Simulation summary

DFT (r2SCAN) predicts that CaY₃Rh₄ (P4/mmm) has a Vzz(Ca) of -0.14 ×10²¹ V/m², a quadrupole asymmetry parameter for calcium of 0.00, an unsigned quadrupole coupling constant (QCC) of Ca of 0.138 MHz, a highest NQR transition frequency for Ca of 0.030 MHz, a Vzz(Rh) of 0.98 ×10²¹ V/m² and a quadrupole asymmetry parameter for rhodium of 0.89.
r2SCAN+U+rVV10 predicts that K₃Na₃VBr₈ (R3̄m) has a V local moment of 2.63 μ_B.
r2SCAN+rVV10 gives C8H7ClO2S (P21/c) an E_hull of 198 meV atom⁻¹, an E_coh of 4.90 eV/atom and a density ρ of 1.68 g/cm^3.
DFT (r2SCAN) predicts that RbIn(PO₄)(OH) (P4₃2₁2) has a density ρ of 4.16 g/cm^3. Experimentally, RbIn(PO4)(OH) (tetragonal) has a density of 4.2 g/cm³ (calculated from X-ray cell).
r2SCAN+rVV10 predicts that GeNb₄Te₄ (Pbam) has an E_f of -0.6 eV/atom.
DFT (r2SCAN) predicts that BaSrCa₂Au (P4/mmm) has an E_f of -0.3 eV/atom.
DFT (r2SCAN) predicts that GaNpO (Pmmn) has an E_f of -1.9 eV/atom.
r2SCAN+rVV10 shifted to the HSE06 gap gives KNaTcBr6 (P-31c) a real part of the refractive index at 589 nm with the electric field perpendicular to c of 2.07 and a real part of the refractive index for E ∥ c at 589 nm of 2.08.